Calculated properties

amorphous In-Zn-O with In:Zn = 2:1, O atom (bonded to 3 In at 2.09 to 2.14 Å), pristine structure from quench run 2 / LAK on r2SCAN geometries (remark: such values missed their lab check; a learned potential made the glass) / ¹⁷O quadrupolar coupling constant C_Q 5.18 MHz